Relaxed structures from a DFT study of the reaction O-TiCl3* + H2O → O-TiCl2(OH)* + HCl (co-reactant's ligand exchange; following O-H* + TiCl4 → O-TiCl3* + HCl; the grafted Ti is bonded to one O and one OH of the surface) on amorphous HfO2 with 6.7 OH per nm²

They can include metastable forms, forms that only their symmetry keeps from distorting, and reference structures, such as a clean host or a free molecule. Many lattices were held, and may come from another functional. Learned potentials proposed many of the starting structures, and made any amorphous part.

A slab (3 Cl, 15 H, 28 Hf, 64 O and 1 Ti atoms), relaxed in r2SCAN+rVV10 with the first 49 atoms held:
111
Lattice="11.0452 0 0 -0.3012 10.8186 0 0 0 27.5" pbc="T T F"
H 3.936 6.808 6
O 4.146 7.474 6.655
H 0.503 1.544 7.021
H 2.618 3.776 7.006
O 1.034 0.885 7.479
O 1.971 3.436 7.627
H 6.892 8.544 7.691
O 1.544 9.102 7.87
O 9.528 8.735 8.066
Hf 3.057 7.979 8.209
H 4.377 10.627 8.22
O 2.018 6.307 8.3
O 4.565 9.685 8.312
O 6.901 8.256 8.61
Hf -0.088 9.996 8.558
O 10.165 4.413 8.75
Hf 2.333 1.742 8.914
O 4.261 1.958 8.916
Hf 1.026 4.792 8.981
H 6.879 6.044 8.958
O 9.872 0.572 9.287
O 6.962 5.309 9.578
O 7.57 2.533 9.751
Hf 8.725 8.243 9.782
O 1.72 0.124 9.932
Hf 5.617 9.168 10.042
O 1.548 3.061 10.13
Hf 8.717 4.309 10.109
O 3.958 7.954 10.117
Hf 5.618 2.347 10.356
O 9.403 6.454 10.39
O 10.53 9.066 10.431
O 5.564 0.263 10.567
Hf 8.797 1.012 10.78
O 7.66 9.826 10.836
O 0.983 5.385 10.872
O 5.046 4.194 10.951
O 6.887 7.56 10.973
O 9.74 2.813 11.216
Hf 6.206 5.764 11.69
O 1.466 8.172 11.661
Hf 0.732 10.249 11.7
Hf -0.152 6.857 11.828
Hf 0.517 3.438 11.92
O 7.726 4.499 11.956
O 4.279 2.08 12.061
O 6.846 1.814 12.203
Hf 3.387 7.977 12.179
O 5.192 9.052 12.168
O 9.961 0.163 12.255
O 0.982 1.478 12.342
O 4.176 6.116 12.334
O 2.786 10.174 12.547
Hf 5.179 0.309 12.643
O 10.302 5.04 12.594
Hf 4.034 3.989 12.803
O 9.407 8.095 12.828
Hf 7.385 8.695 12.752
O 2.08 3.91 13.147
O 6.766 6.878 13.44
O 6.714 10.447 13.515
Hf 7.473 3.137 13.593
O 5.796 4.326 13.615
O 0.443 9.904 13.73
O 0.416 6.852 13.914
Hf 10.774 1.06 13.981
O -0.069 3.153 14.203
O 3.021 8.116 14.249
O 8.853 1.749 14.255
O 4.428 0.126 14.513
Hf 10.281 5.139 14.584
O 8.292 4.788 14.709
Hf 2.254 10.09 14.747
H 5.732 5.098 14.824
Hf 10.173 8.606 14.765
O 7.899 8.701 14.918
O 6.502 1.857 14.961
O 3.227 5.228 14.981
O 1.552 1.224 15.061
O 3.892 2.882 15.086
Hf 1.859 3.303 15.124
Hf 7.891 0.189 15.177
Hf 7.532 6.625 15.309
Hf 1.938 6.807 15.379
O 9.596 10.513 15.364
O 9.552 6.827 15.643
O 0.804 5.025 15.82
O 5.822 5.551 15.764
O 0.996 8.622 15.857
Hf 4.894 1.386 16.037
O 6.49 0.037 16.713
Hf 4.206 4.708 16.711
O 3.101 10.758 16.681
O 2.492 3.501 17.182
O 2.979 6.435 17.183
H 5.989 10.078 17.267
O 5.244 2.958 17.382
O 7.46 6.976 17.45
H 2.543 10.768 17.465
H 6.199 3.062 17.632
Cl 8.339 3.097 17.585
H 1.812 3.935 17.714
H 8.393 6.995 17.71
H 3.276 7.051 17.868
O 5.108 5.468 18.45
Cl 5.079 8.539 18.543
H 8.091 4.542 18.732
Ti 6.264 6.583 18.976
O 7.9 5.331 19.371
H 7.914 4.984 20.271
Cl 6.198 6.789 21.216

A slab (3 Cl, 15 H, 28 Hf, 64 O and 1 Ti atoms), relaxed in r2SCAN+rVV10 with the first 49 atoms held:
111
Lattice="11.0452 0 0 -0.3012 10.8186 0 0 0 27.5" pbc="T T F"
H 3.936 6.808 6
O 4.146 7.474 6.655
H 0.503 1.544 7.021
H 2.618 3.776 7.006
O 1.034 0.885 7.479
O 1.971 3.436 7.627
H 6.892 8.544 7.691
O 1.544 9.102 7.87
O 9.528 8.735 8.066
Hf 3.057 7.979 8.209
H 4.377 10.627 8.22
O 2.018 6.307 8.3
O 4.565 9.685 8.312
O 6.901 8.256 8.61
Hf -0.088 9.996 8.558
O 10.165 4.413 8.75
Hf 2.333 1.742 8.914
O 4.261 1.958 8.916
Hf 1.026 4.792 8.981
H 6.879 6.044 8.958
O 9.872 0.572 9.287
O 6.962 5.309 9.578
O 7.57 2.533 9.751
Hf 8.725 8.243 9.782
O 1.72 0.124 9.932
Hf 5.617 9.168 10.042
O 1.548 3.061 10.13
Hf 8.717 4.309 10.109
O 3.958 7.954 10.117
Hf 5.618 2.347 10.356
O 9.403 6.454 10.39
O 10.53 9.066 10.431
O 5.564 0.263 10.567
Hf 8.797 1.012 10.78
O 7.66 9.826 10.836
O 0.983 5.385 10.872
O 5.046 4.194 10.951
O 6.887 7.56 10.973
O 9.74 2.813 11.216
Hf 6.206 5.764 11.69
O 1.466 8.172 11.661
Hf 0.732 10.249 11.7
Hf -0.152 6.857 11.828
Hf 0.517 3.438 11.92
O 7.726 4.499 11.956
O 4.279 2.08 12.061
O 6.846 1.814 12.203
Hf 3.387 7.977 12.179
O 5.192 9.052 12.168
O 9.967 0.155 12.253
O 0.985 1.467 12.328
O 4.174 6.116 12.317
Hf 5.157 0.302 12.636
O 10.324 5.042 12.642
O 2.804 10.184 12.558
Hf 7.384 8.706 12.744
Hf 4.022 4.013 12.756
O 9.403 8.099 12.792
O 2.096 3.859 13.152
O 6.736 6.891 13.454
O 6.691 10.456 13.516
Hf 7.476 3.135 13.591
O 5.769 4.264 13.599
O 0.46 9.905 13.728
O 0.389 6.892 13.922
Hf 10.8 1.059 13.98
O 8.861 1.727 14.209
O -0.045 3.138 14.181
O 3.058 8.125 14.236
O 4.453 0.157 14.541
O 8.217 4.814 14.653
Hf 10.226 5.087 14.659
Hf 10.177 8.585 14.733
H 5.755 4.959 14.85
Hf 2.263 10.098 14.759
O 7.936 8.742 14.855
O 3.247 5.203 14.964
O 1.592 1.218 15.054
O 6.554 1.867 15.051
Hf 1.856 3.317 15.148
Hf 7.935 0.177 15.15
O 3.908 2.887 15.292
Hf 7.47 6.657 15.325
Hf 1.949 6.816 15.345
O 9.625 10.518 15.37
O 9.5 6.841 15.64
O 0.853 5.084 15.758
O 5.841 5.404 15.782
O 1.025 8.626 15.85
Hf 4.929 1.361 16.087
Hf 4.174 4.669 16.72
O 3.152 10.698 16.705
O 6.599 0.026 16.8
H 6.055 8.541 16.776
Cl 9.594 3.536 17.008
O 6.562 7.742 16.974
O 3.031 6.459 17.143
O 2.381 3.59 17.223
H 8.284 4.83 17.469
H 2.606 10.677 17.497
O 5.097 2.868 17.561
O 7.923 5.793 17.58
H 6.325 10.379 17.643
H 1.659 4.069 17.651
H 8.748 6.261 17.792
H 3.207 7.022 17.909
H 5.655 3.003 18.332
O 5.175 5.439 18.445
Ti 6.213 6.766 18.638
Cl 4.771 8.454 19.199
Cl 7.483 6.704 20.471

A slab (3 Cl, 15 H, 28 Hf, 64 O and 1 Ti atoms), relaxed in r2SCAN+rVV10 with the first 49 atoms held:
111
Lattice="11.0452 0 0 -0.3012 10.8186 0 0 0 27.5" pbc="T T F"
H 3.936 6.808 6
O 4.146 7.474 6.655
H 0.503 1.544 7.021
H 2.618 3.776 7.006
O 1.034 0.885 7.479
O 1.971 3.436 7.627
H 6.892 8.544 7.691
O 1.544 9.102 7.87
O 9.528 8.735 8.066
Hf 3.057 7.979 8.209
H 4.377 10.627 8.22
O 2.018 6.307 8.3
O 4.565 9.685 8.312
O 6.901 8.256 8.61
Hf -0.088 9.996 8.558
O 10.165 4.413 8.75
Hf 2.333 1.742 8.914
O 4.261 1.958 8.916
Hf 1.026 4.792 8.981
H 6.879 6.044 8.958
O 9.872 0.572 9.287
O 6.962 5.309 9.578
O 7.57 2.533 9.751
Hf 8.725 8.243 9.782
O 1.72 0.124 9.932
Hf 5.617 9.168 10.042
O 1.548 3.061 10.13
Hf 8.717 4.309 10.109
O 3.958 7.954 10.117
Hf 5.618 2.347 10.356
O 9.403 6.454 10.39
O 10.53 9.066 10.431
O 5.564 0.263 10.567
Hf 8.797 1.012 10.78
O 7.66 9.826 10.836
O 0.983 5.385 10.872
O 5.046 4.194 10.951
O 6.887 7.56 10.973
O 9.74 2.813 11.216
Hf 6.206 5.764 11.69
O 1.466 8.172 11.661
Hf 0.732 10.249 11.7
Hf -0.152 6.857 11.828
Hf 0.517 3.438 11.92
O 7.726 4.499 11.956
O 4.279 2.08 12.061
O 6.846 1.814 12.203
Hf 3.387 7.977 12.179
O 5.192 9.052 12.168
O 9.96 0.165 12.261
O 0.981 1.476 12.337
O 4.174 6.115 12.327
Hf 5.169 0.306 12.639
O 10.295 5.037 12.586
O 2.795 10.172 12.554
Hf 4.017 4.002 12.757
O 9.407 8.101 12.792
Hf 7.383 8.684 12.756
O 2.08 3.876 13.157
O 6.765 6.863 13.472
O 6.69 10.444 13.513
Hf 7.477 3.133 13.604
O 5.772 4.258 13.579
O 0.45 9.913 13.727
O 0.401 6.869 13.902
Hf 10.788 1.065 13.985
O -0.078 3.158 14.217
O 8.854 1.731 14.256
O 3.04 8.118 14.256
O 4.423 0.181 14.522
Hf 10.231 5.154 14.571
Hf 10.162 8.61 14.74
O 8.271 4.737 14.769
H 5.753 4.913 14.84
Hf 2.255 10.1 14.753
O 7.943 8.746 14.87
O 6.534 1.867 15.037
O 3.188 5.206 14.992
O 1.572 1.23 15.061
Hf 7.91 0.159 15.158
Hf 1.845 3.329 15.157
O 3.888 2.893 15.275
Hf 7.451 6.667 15.405
Hf 1.92 6.811 15.37
O 9.62 10.527 15.384
O 9.497 6.85 15.595
O 0.749 5.056 15.815
O 5.832 5.342 15.774
O 0.993 8.624 15.848
Hf 4.922 1.364 16.09
H 5.331 8.191 16.445
Hf 4.17 4.672 16.745
O 6.167 7.81 16.744
O 3.162 10.665 16.682
O 6.569 0.042 16.775
O 2.363 3.59 17.227
O 2.981 6.463 17.157
H 6.136 10.082 17.334
O 7.75 6.115 17.55
H 2.698 10.546 17.518
O 5.07 2.869 17.562
H 1.683 4.12 17.663
H 8.025 4.445 17.658
Cl 8.414 3.189 17.869
H 8.599 6.388 17.92
H 3.16 7.027 17.926
H 5.795 2.986 18.189
O 5.128 5.506 18.421
Ti 6.124 6.886 18.526
Cl 4.578 8.536 19.081
Cl 7.347 6.992 20.399

A slab (3 Cl, 15 H, 28 Hf, 64 O and 1 Ti atoms), relaxed in r2SCAN+rVV10 with the first 49 atoms held:
111
Lattice="11.0452 0 0 -0.3012 10.8186 0 0 0 27.5" pbc="T T F"
H 3.936 6.808 6
O 4.147 7.473 6.655
H 0.503 1.544 7.021
H 2.618 3.776 7.005
O 1.034 0.885 7.479
O 1.971 3.436 7.627
H 6.892 8.544 7.691
O 1.544 9.102 7.869
O 9.528 8.735 8.066
Hf 3.057 7.979 8.209
H 4.377 10.627 8.22
O 2.018 6.307 8.3
O 4.565 9.685 8.312
O 6.901 8.257 8.61
Hf -0.088 9.996 8.559
O 10.165 4.413 8.75
Hf 2.333 1.742 8.914
O 4.261 1.958 8.916
Hf 1.026 4.792 8.981
H 6.879 6.044 8.958
O 9.872 0.572 9.287
O 6.962 5.309 9.578
O 7.571 2.533 9.751
Hf 8.725 8.243 9.782
O 1.72 0.124 9.932
Hf 5.617 9.168 10.042
O 1.548 3.061 10.13
Hf 8.717 4.309 10.109
O 3.958 7.954 10.117
Hf 5.618 2.347 10.356
O 9.403 6.454 10.389
O 10.53 9.066 10.431
O 5.564 0.263 10.567
Hf 8.797 1.012 10.78
O 7.66 9.826 10.836
O 0.983 5.385 10.872
O 5.046 4.194 10.951
O 6.887 7.56 10.973
O 9.74 2.813 11.215
Hf 6.206 5.764 11.69
O 1.466 8.172 11.661
Hf 0.733 10.249 11.7
Hf -0.152 6.857 11.828
Hf 0.517 3.438 11.92
O 7.726 4.499 11.956
O 4.279 2.079 12.061
O 6.846 1.814 12.203
Hf 3.387 7.977 12.179
O 5.192 9.052 12.168
O 9.958 0.167 12.263
O 0.982 1.476 12.334
O 4.18 6.118 12.329
Hf 5.163 0.305 12.638
O 10.29 5.037 12.58
O 2.799 10.175 12.554
Hf 4.019 4.002 12.757
O 9.403 8.112 12.783
Hf 7.38 8.687 12.759
O 2.082 3.875 13.154
O 6.781 6.856 13.488
O 6.685 10.45 13.508
Hf 7.48 3.127 13.605
O 5.775 4.251 13.577
O 0.452 9.918 13.726
O 0.398 6.871 13.891
Hf 10.788 1.065 13.983
O -0.079 3.155 14.209
O 8.855 1.726 14.271
O 3.036 8.123 14.252
O 4.427 0.194 14.528
Hf 10.222 5.155 14.564
Hf 10.156 8.613 14.729
O 8.271 4.709 14.789
H 5.757 4.894 14.842
Hf 2.256 10.104 14.756
O 7.924 8.754 14.873
O 6.54 1.87 15.049
O 3.186 5.215 14.982
O 1.571 1.234 15.06
Hf 7.908 0.146 15.161
Hf 1.847 3.332 15.152
O 3.89 2.896 15.279
Hf 7.44 6.65 15.414
Hf 1.91 6.815 15.36
O 9.619 10.524 15.387
O 9.481 6.853 15.542
O 0.743 5.054 15.801
O 5.828 5.338 15.768
O 0.986 8.63 15.841
Hf 4.923 1.376 16.097
H 5.48 8.199 16.545
Hf 4.158 4.71 16.745
O 3.157 10.685 16.682
O 6.595 0.064 16.802
O 6.262 7.716 16.846
O 2.357 3.607 17.223
O 2.926 6.465 17.154
H 6.265 10.161 17.448
H 2.74 10.501 17.529
O 5.069 2.902 17.565
H 1.681 4.155 17.642
H 3.136 7.049 17.9
Cl 8.09 5.893 17.982
H 5.661 3.035 18.312
O 5.047 5.594 18.409
Ti 6.046 6.943 18.743
H 8.402 8.385 18.804
Cl 4.408 8.598 19.007
O 7.552 8.789 19.033
H 7.576 8.882 19.996
Cl 6.532 6.656 20.939

A slab (3 Cl, 15 H, 28 Hf, 64 O and 1 Ti atoms), relaxed in r2SCAN+rVV10 with the first 49 atoms held:
111
Lattice="11.0452 0 0 -0.3012 10.8186 0 0 0 27.5" pbc="T T F"
H 3.936 6.808 6
O 4.147 7.473 6.655
H 0.503 1.544 7.021
H 2.618 3.776 7.005
O 1.034 0.885 7.479
O 1.971 3.436 7.627
H 6.892 8.544 7.691
O 1.544 9.102 7.869
O 9.528 8.735 8.066
Hf 3.057 7.979 8.209
H 4.377 10.627 8.22
O 2.018 6.307 8.3
O 4.565 9.685 8.312
O 6.901 8.257 8.61
Hf -0.088 9.996 8.559
O 10.165 4.413 8.75
Hf 2.333 1.742 8.914
O 4.261 1.958 8.916
Hf 1.026 4.792 8.981
H 6.879 6.044 8.958
O 9.872 0.572 9.287
O 6.962 5.309 9.578
O 7.571 2.533 9.751
Hf 8.725 8.243 9.782
O 1.72 0.124 9.932
Hf 5.617 9.168 10.042
O 1.548 3.061 10.13
Hf 8.717 4.309 10.109
O 3.958 7.954 10.117
Hf 5.618 2.347 10.356
O 9.403 6.454 10.389
O 10.53 9.066 10.431
O 5.564 0.263 10.567
Hf 8.797 1.012 10.78
O 7.66 9.826 10.836
O 0.983 5.385 10.872
O 5.046 4.194 10.951
O 6.887 7.56 10.973
O 9.74 2.813 11.215
Hf 6.206 5.764 11.69
O 1.466 8.172 11.661
Hf 0.733 10.249 11.7
Hf -0.152 6.857 11.828
Hf 0.517 3.438 11.92
O 7.726 4.499 11.956
O 4.279 2.079 12.061
O 6.846 1.814 12.203
Hf 3.387 7.977 12.179
O 5.192 9.052 12.168
O 9.972 0.181 12.256
O 4.188 6.13 12.349
O 1.004 1.489 12.353
Hf 5.167 0.303 12.648
O 10.284 5.042 12.583
O 2.791 10.196 12.572
Hf 4.035 3.958 12.808
O 9.413 8.125 12.798
Hf 7.386 8.689 12.754
O 2.067 4.016 13.137
O 6.817 6.86 13.469
O 6.71 10.462 13.492
Hf 7.478 3.156 13.579
O 5.802 4.327 13.599
O 0.446 9.927 13.727
O 0.394 6.87 13.898
Hf 10.777 1.071 13.987
O -0.059 3.159 14.18
O 3.012 8.122 14.248
O 8.85 1.753 14.293
O 4.491 0.054 14.571
Hf 10.254 5.152 14.568
Hf 10.152 8.625 14.743
Hf 2.253 10.096 14.746
O 3.847 2.788 14.819
O 8.295 4.72 14.772
H 5.679 5.056 14.86
O 7.911 8.747 14.878
O 6.506 1.886 14.973
O 1.533 1.238 15.095
Hf 1.87 3.339 15.088
O 3.221 5.241 15.081
Hf 7.881 0.172 15.16
Hf 7.508 6.635 15.378
Hf 1.897 6.825 15.367
O 9.591 10.533 15.378
O 9.529 6.851 15.579
O 0.777 5.017 15.804
O 5.764 5.539 15.768
O 0.996 8.658 15.836
Hf 4.844 1.501 15.963
O 3.334 0.076 16.741
O 6.535 0.146 16.783
Hf 4.149 4.982 16.869
O 2.589 3.493 17.135
O 6.87 7.639 17.111
H 6.568 8.552 17.053
H 2.598 0.462 17.235
O 2.831 6.585 17.211
O 5.192 3.132 17.327
H 6.104 3.307 17.605
H 6.194 10.493 17.632
H 1.884 3.785 17.728
Cl 8.043 5.216 17.867
H 2.888 7.344 17.88
H 3.006 9.423 17.98
O 5.047 5.875 18.507
O 2.933 8.712 18.644
Ti 6.499 6.713 18.859
H 3.766 8.767 19.141
Cl 5.969 8.958 19.459
Cl 7.103 6.185 20.931

A slab (3 Cl, 15 H, 28 Hf, 64 O and 1 Ti atoms), relaxed in r2SCAN+rVV10 with the first 49 atoms held:
111
Lattice="11.0452 0 0 -0.3012 10.8186 0 0 0 27.5" pbc="T T F"
H 3.936 6.808 6
O 4.147 7.473 6.655
H 0.503 1.544 7.021
H 2.618 3.776 7.005
O 1.034 0.885 7.479
O 1.971 3.436 7.627
H 6.892 8.544 7.691
O 1.544 9.102 7.869
O 9.528 8.735 8.066
Hf 3.057 7.979 8.209
H 4.377 10.627 8.22
O 2.018 6.307 8.3
O 4.565 9.685 8.312
O 6.901 8.257 8.61
Hf -0.088 9.996 8.559
O 10.165 4.413 8.75
Hf 2.333 1.742 8.914
O 4.261 1.958 8.916
Hf 1.026 4.792 8.981
H 6.879 6.044 8.958
O 9.872 0.572 9.287
O 6.962 5.309 9.578
O 7.571 2.533 9.751
Hf 8.725 8.243 9.782
O 1.72 0.124 9.932
Hf 5.617 9.168 10.042
O 1.548 3.061 10.13
Hf 8.717 4.309 10.109
O 3.958 7.954 10.117
Hf 5.618 2.347 10.356
O 9.403 6.454 10.389
O 10.53 9.066 10.431
O 5.564 0.263 10.567
Hf 8.797 1.012 10.78
O 7.66 9.826 10.836
O 0.983 5.385 10.872
O 5.046 4.194 10.951
O 6.887 7.56 10.973
O 9.74 2.813 11.215
Hf 6.206 5.764 11.69
O 1.466 8.172 11.661
Hf 0.733 10.249 11.7
Hf -0.152 6.857 11.828
Hf 0.517 3.438 11.92
O 7.726 4.499 11.956
O 4.279 2.079 12.061
O 6.846 1.814 12.203
Hf 3.387 7.977 12.179
O 5.192 9.052 12.168
O 9.959 0.169 12.26
O 0.985 1.476 12.332
O 4.181 6.118 12.329
Hf 5.16 0.303 12.64
O 10.287 5.037 12.575
O 2.802 10.178 12.554
Hf 4.02 4.003 12.757
O 9.4 8.116 12.796
Hf 7.38 8.686 12.761
O 2.083 3.882 13.156
O 6.788 6.847 13.479
O 6.692 10.45 13.507
Hf 7.477 3.127 13.6
O 5.775 4.255 13.579
O 0.452 9.914 13.727
O 0.395 6.866 13.893
Hf 10.787 1.065 13.979
O -0.078 3.154 14.197
O 3.02 8.12 14.244
O 8.857 1.735 14.274
O 4.435 0.175 14.536
Hf 10.224 5.152 14.558
Hf 10.154 8.611 14.747
O 8.271 4.71 14.782
Hf 2.256 10.093 14.76
H 5.772 4.871 14.857
O 7.903 8.745 14.898
O 6.528 1.867 15.033
O 3.201 5.222 14.987
O 1.565 1.235 15.057
Hf 1.846 3.323 15.148
Hf 7.909 0.155 15.159
O 3.889 2.893 15.273
Hf 7.435 6.639 15.399
Hf 1.908 6.811 15.361
O 9.613 10.525 15.375
O 9.473 6.844 15.535
O 0.746 5.041 15.791
O 5.852 5.303 15.789
O 0.985 8.626 15.843
Hf 4.915 1.374 16.093
H 6.047 8.711 16.569
Hf 4.153 4.722 16.746
O 6.038 7.744 16.67
O 3.13 10.708 16.686
O 6.581 0.028 16.783
O 2.364 3.596 17.22
O 2.865 6.422 17.179
H 2.667 10.575 17.519
O 5.071 2.909 17.568
H 1.69 4.154 17.63
H 6.495 10.415 17.643
H 3.056 7.021 17.922
Cl 8.024 5.962 17.996
H 5.723 3.044 18.262
O 5.08 5.688 18.366
Ti 5.943 7.164 18.525
Cl 7.445 9.174 19.058
Cl 4.162 8.484 19.168
H 7.18 6.085 20.58
O 6.547 6.817 20.562
H 7.072 7.63 20.707

A slab (3 Cl, 15 H, 28 Hf, 64 O and 1 Ti atoms), relaxed in r2SCAN+rVV10 with the first 49 atoms held:
111
Lattice="11.0452 0 0 -0.3012 10.8186 0 0 0 27.5" pbc="T T F"
H 3.936 6.808 6
O 4.146 7.474 6.655
H 0.503 1.544 7.021
H 2.618 3.776 7.006
O 1.034 0.885 7.479
O 1.971 3.436 7.627
H 6.892 8.544 7.691
O 1.544 9.102 7.87
O 9.528 8.735 8.066
Hf 3.057 7.979 8.209
H 4.377 10.627 8.22
O 2.018 6.307 8.3
O 4.565 9.685 8.312
O 6.901 8.256 8.61
Hf -0.088 9.996 8.558
O 10.165 4.413 8.75
Hf 2.333 1.742 8.914
O 4.261 1.958 8.916
Hf 1.026 4.792 8.981
H 6.879 6.044 8.958
O 9.872 0.572 9.287
O 6.962 5.309 9.578
O 7.57 2.533 9.751
Hf 8.725 8.243 9.782
O 1.72 0.124 9.932
Hf 5.617 9.168 10.042
O 1.548 3.061 10.13
Hf 8.717 4.309 10.109
O 3.958 7.954 10.117
Hf 5.618 2.347 10.356
O 9.403 6.454 10.39
O 10.53 9.066 10.431
O 5.564 0.263 10.567
Hf 8.797 1.012 10.78
O 7.66 9.826 10.836
O 0.983 5.385 10.872
O 5.046 4.194 10.951
O 6.887 7.56 10.973
O 9.74 2.813 11.216
Hf 6.206 5.764 11.69
O 1.466 8.172 11.661
Hf 0.732 10.249 11.7
Hf -0.152 6.857 11.828
Hf 0.517 3.438 11.92
O 7.726 4.499 11.956
O 4.279 2.08 12.061
O 6.846 1.814 12.203
Hf 3.387 7.977 12.179
O 5.192 9.052 12.168
O 9.958 0.167 12.263
O 0.982 1.476 12.334
O 4.18 6.118 12.329
Hf 5.163 0.305 12.639
O 10.289 5.036 12.58
O 2.8 10.175 12.555
Hf 4.018 4.003 12.756
O 9.403 8.112 12.783
Hf 7.38 8.687 12.759
O 2.082 3.874 13.155
O 6.781 6.855 13.488
O 6.685 10.449 13.508
Hf 7.479 3.127 13.605
O 5.774 4.251 13.578
O 0.453 9.918 13.725
O 0.399 6.871 13.89
Hf 10.788 1.065 13.983
O -0.079 3.155 14.209
O 8.855 1.726 14.271
O 3.036 8.123 14.252
O 4.426 0.196 14.528
Hf 10.222 5.155 14.563
Hf 10.156 8.613 14.729
O 8.271 4.71 14.788
H 5.757 4.892 14.844
Hf 2.256 10.104 14.756
O 7.924 8.754 14.873
O 6.54 1.869 15.05
O 3.186 5.214 14.983
O 1.571 1.235 15.06
Hf 7.908 0.145 15.161
Hf 1.847 3.333 15.153
O 3.89 2.896 15.284
Hf 7.44 6.651 15.413
Hf 1.91 6.815 15.36
O 9.619 10.524 15.387
O 9.481 6.853 15.541
O 0.743 5.054 15.801
O 5.829 5.336 15.769
O 0.985 8.629 15.841
Hf 4.924 1.375 16.099
H 5.467 8.191 16.541
Hf 4.159 4.709 16.747
O 3.158 10.683 16.682
O 6.597 0.064 16.802
O 6.254 7.716 16.842
O 2.356 3.61 17.225
O 2.927 6.465 17.154
H 6.271 10.158 17.446
H 2.746 10.493 17.53
O 5.068 2.9 17.569
H 1.681 4.16 17.643
H 3.137 7.05 17.901
Cl 8.091 5.904 17.981
H 5.655 3.03 18.32
O 5.049 5.596 18.412
Ti 6.044 6.949 18.742
H 8.398 8.394 18.791
Cl 4.403 8.599 19.012
O 7.551 8.805 19.014
H 7.571 8.904 19.977
Cl 6.55 6.677 20.937

A slab (2 Cl, 14 H, 28 Hf, 64 O and 1 Ti atoms), relaxed in r2SCAN+rVV10 with the first 49 atoms held:
109
Lattice="11.0452 0 0 -0.3012 10.8186 0 0 0 27.5" pbc="T T F"
H 3.936 6.808 6
O 4.147 7.473 6.655
H 0.503 1.544 7.021
H 2.618 3.776 7.005
O 1.034 0.885 7.479
O 1.971 3.436 7.627
H 6.892 8.544 7.691
O 1.544 9.102 7.869
O 9.528 8.735 8.066
Hf 3.057 7.979 8.209
H 4.377 10.627 8.22
O 2.018 6.307 8.3
O 4.565 9.685 8.312
O 6.901 8.257 8.61
Hf -0.088 9.996 8.559
O 10.165 4.413 8.75
Hf 2.333 1.742 8.914
O 4.261 1.958 8.916
Hf 1.026 4.792 8.981
H 6.879 6.044 8.958
O 9.872 0.572 9.287
O 6.962 5.309 9.578
O 7.571 2.533 9.751
Hf 8.725 8.243 9.782
O 1.72 0.124 9.932
Hf 5.617 9.168 10.042
O 1.548 3.061 10.13
Hf 8.717 4.309 10.109
O 3.958 7.954 10.117
Hf 5.618 2.347 10.356
O 9.403 6.454 10.389
O 10.53 9.066 10.431
O 5.564 0.263 10.567
Hf 8.797 1.012 10.78
O 7.66 9.826 10.836
O 0.983 5.385 10.872
O 5.046 4.194 10.951
O 6.887 7.56 10.973
O 9.74 2.813 11.215
Hf 6.206 5.764 11.69
O 1.466 8.172 11.661
Hf 0.733 10.249 11.7
Hf -0.152 6.857 11.828
Hf 0.517 3.438 11.92
O 7.726 4.499 11.956
O 4.279 2.079 12.061
O 6.846 1.814 12.203
Hf 3.387 7.977 12.179
O 5.192 9.052 12.168
O 9.964 0.166 12.259
O 0.986 1.476 12.336
O 4.173 6.115 12.326
Hf 5.164 0.303 12.633
O 10.29 5.035 12.58
O 2.799 10.169 12.554
Hf 4.017 4.003 12.753
O 9.405 8.104 12.791
Hf 7.378 8.675 12.76
O 2.081 3.872 13.158
O 6.764 6.86 13.477
O 6.686 10.443 13.507
Hf 7.48 3.134 13.607
O 5.771 4.248 13.578
O 0.453 9.914 13.727
O 0.404 6.867 13.892
Hf 10.79 1.064 13.982
O -0.077 3.155 14.217
O 8.857 1.728 14.256
O 3.049 8.119 14.26
O 4.415 0.216 14.515
Hf 10.222 5.155 14.563
Hf 10.159 8.608 14.739
O 8.27 4.72 14.798
H 5.761 4.903 14.843
Hf 2.257 10.103 14.753
O 7.938 8.748 14.881
O 3.186 5.205 14.988
O 1.576 1.231 15.062
O 6.559 1.881 15.08
Hf 7.908 0.146 15.151
Hf 1.849 3.33 15.156
O 3.894 2.893 15.3
Hf 7.438 6.679 15.439
Hf 1.913 6.81 15.36
O 9.622 10.526 15.381
O 9.494 6.844 15.567
O 0.74 5.054 15.81
O 5.834 5.329 15.774
O 0.992 8.622 15.843
Hf 4.93 1.355 16.1
H 5.104 7.994 16.312
Hf 4.168 4.678 16.745
O 5.992 7.833 16.663
O 3.176 10.645 16.676
O 6.251 10.805 16.748
O 2.965 6.469 17.145
H 6.062 9.926 17.12
O 2.348 3.611 17.231
H 2.779 10.436 17.527
O 5.048 2.863 17.585
H 1.673 4.171 17.636
O 7.703 6.45 17.566
H 3.13 7.029 17.921
H 8.519 6.279 18.041
H 5.57 2.978 18.384
O 5.101 5.537 18.409
Ti 6.04 6.965 18.51
Cl 4.447 8.567 19.085
Cl 7.179 6.998 20.446
